Simulation summary

low-cristobalite SiO2(101) carrying 4.9 single (Q³) SiOH groups per 100 Å², reaction O-H* + SiH2Me2 → O-SiHMe2* + H2 (first ligand exchange), 1.63 nm² supercell
functional: transition-state theory on HSE06-D3(BJ)//r2SCAN+rVV10 with a CCSD(T) cluster correction
remark: r2SCAN+rVV10 missed its lab check on barriers
log_10 k(300 °C) for barrier crossing by the adsorbed reactant (k in s⁻¹): -3.1
log_10 k(400 °C) for barrier crossing by the adsorbed reactant (k in s⁻¹): -0.9